Simulation summary

- grain-boundary Ni in fcc Cu, S11 (113)[1-10] symmetric tilt boundary, substituting for Cu 1.2 Å from the boundary plane, one solute atom per 0.85 nm²: r2SCAN (remark: this method missed its lab check) energy change on moving the solute from a substitutional site in bulk Cu to the segregation site 0.08 eV
- Co at the coincidence interface of Cu(111) with Ta-terminated WC-type TaN(0001), one solute atom per 0.66 nm², matched at 4:3 surface cells, rotated by 30°, TaN strained by -0.6% and -0.6%: PBEsol (remark: not checked against measurements; an idealized interface, with no sites tried inside the TaN) segregation energy at the preferred site with respect to the substitutional position in bulk Cu (negative = exothermic) -0.56 eV